Formula & Symmetry & System & Method & Remark & Result & observed \\
\hline
WMoS3Te & P3m1 & - & PBE+D3(BJ) & - & theoretical largest energy gap near the Fermi level 0.498 eV; theoretical HOMO-LUMO energy gap ΔE$_{HL}$ 0.498 eV & - \\
Zr3CN2 & Immm & (001) surface, 4.9 Å film & PET-OMat-S (machine-learned potential) & - & specific surface energy 2.3 J/m^2 & - \\
wurtzite GaSb & P63mc & (11-20) surface, 6.5 Å film & PBEsol & - & CBM depth below vacuum 4.5 eV & GaSb (F-43m): electron affinity = 4.06 eV (approximate value) \\
VNbO4 & I-4m2 & - & PBEsol & - & volume 12 Å^3/atom & - \\
NiCuAl$_{2}$ & P4/mmm, #123 & (110)-oriented surface, d$_{slab}$ = 6.1 Å & PBEsol & - & DOS within ~0.2 eV of E$_{F}$ 0.404 states/eV per atom & - \\
TiTaSi$_{4}$ & P$\bar{1}$, #2 & - & PBE & - & a-axis length 3.553 angstrom; lattice parameter b 7.142 angstrom; cell parameter along the c axis 7.191 angstrom & - \\
Hf$_{3}$ZrN$_{4}$ & P4/mmm, #123 & C replacing N (CN) (next to 2 Hf and 4 Zr), sublattice concentration 1/16 & PBEsol & - & DOS within ~0.4 eV of E$_{F}$ 0.294 states/eV per atom & - \\
LiBeIrCu & F-43m & - & rSCAN & - & DOS within ~0.4 eV of E$_{F}$ 0.241 states/eV per atom & - \\
InN & - & (110) film, about 11 Å thick, with B for the outermost In & PBE & - & theoretical minimum vertical band gap 0.461 eV & - \\
Hf$_{2}$ZrTiSi$_{4}$ & Pm, #6 & neutral Si vacancy (VSi) (site 1 of 4), calculated in a cell of 32 atoms & PBE & - & DOS within ~0.4 eV of E$_{F}$ 0.460 states/eV per atom & - \\
Ta$_{3}$NbC$_{4}$ & P$\bar{6}$m2, #187 & neutral Nb vacancy (VNb), 32-atom supercell, elemental reference states & r2SCAN & - & E$_{form}$ 4.2 eV & - \\
zinc orthotellurate (Zn$_{3}$TeO$_{6}$) & R3, #146 & Fe replacing Zn (FeZn) (site 1 of 3), 16.7% Fe substitution & r2SCAN & doubtful: the moment doesn't fit the electron count, so bands are partly filled on this k-mesh & total magnetic moment per cell 4.113 μB; maximum local spin moment 3.647 μB & - \\